First-principles data

Q: What does r²SCAN give for ruthenium (Fm-3m, #225) (under a constant hydrostatic pressure of 8 GPa, in tension along [100], other stresses relaxed, stress and strain counted from the hydrostatic state) (remark: past the first instability in r2SCAN)?
A: The distance between the Ru-Ru neighbours that the load stretches most (at 25% tensile strain) is 2.942 Å, the distance between the Ru-Ru neighbours that the load stretches most (at 27.5% tensile strain) is 2.974 Å, the distance between the Ru-Ru neighbours that the load stretches most (at 30% tensile strain) is 3.008 Å and the distance between the Ru-Ru neighbours that the load stretches most (at 32.5% tensile strain) is 3.041 Å.